DFT-HSE06 predicts that a silver atom occupying an indium lattice site ($\mathrm{Ag_{In}}$) in bixbyite In$_2$O$_3$ (charge -1, spin 1/2, on the In site with 6 O at a mean 2.19 Å, about C2 symmetry, nucleus: In with 6 O at 2.13 to 2.25 Å, 3.43 Å from the atom with the most spin, mean of 2 alike) (remark: the isotropic part lacks core polarization) has an isotropic ¹¹⁵In hyperfine coupling a of -20.2 MHz and an axial ¹¹⁵In hyperfine coupling b (A∥ = a + 2b) of 0.28 MHz.